Sr2HfTiO6 (P4/mmm), under 2.5 GPa
functional: GGA-PBEsol
change in volume: -1.348 %

CaLa2HfO6 (P21/c)
functional: DFT-LDA
theoretical band gap: 4.4 eV

Co2PdNi (Pmmm)
functional: EAM (force field)
lowest optical phonon at the zone centre (negative if imaginary): 115.1 cm⁻¹

CdHgS2 (P3m1), under uniaxial strain of +2% in the [0001] direction
functional: GGA-PBE
volume: 27 Å³ per atom

HfZrTi2Si4 (Pmmm), under 5 GPa
functional: r²SCAN
volume: 15 Å³ per atom

HfMoO5 (Pmn2_1), under 6 GPa
functional: PET-OMAD-S (machine-learned potential)
volume: 14 Å³ per atom

Sn2SiGeO8 (Immm)
functional: rigid-ion Morse (force field)
volume: 10 Å³ per atom

Pt5Ni3 (Cmm2), +2% isotropic strain within the (100) plane
functional: GGA-PBE
density of states within about 0.2 eV of the Fermi level: 1.628 states/eV per atom
spin polarisation near the Fermi level: -52.50 %
largest spin moment on one atom: 0.881 μB
energy relative to the unstrained cell: 12.66 meV/atom
mean in-plane stress, positive in tension: 7.064 GPa